[DFT-r2SCAN] Ti3SiC2 in P63/mmc, V migration by the vacancy mechanism, on Si's site, paired with a vacancy of Si: Q_Bader(V), lowest-energy state = 0.06 e, local magnetic moment on V in the most stable configuration = 1.52 Bohr magnetons, ΔV_rel (ground state) = 4.2 Å³, closest V-Ti contact in the lowest-energy structure = 2.73 Å, closest V-Si contact in the lowest-energy structure = 2.83 Å
[DFT-r2SCAN] V atom inserted into amorphous Ru72B28, geometry-optimized from the largest cavities, site average (remark: a learned potential made the glass): Bader charge of V at the transition state of the easiest hop = 1.17 e, volume of the Bader basin of V at the easiest hop's saddle = 9.0 Å³, m_V at the transition state (TS) of the lowest-barrier hop = 0 Bohr magnetons, d_min(V–X), X = any atom, at the lowest-energy-barrier saddle point = 2.24 Å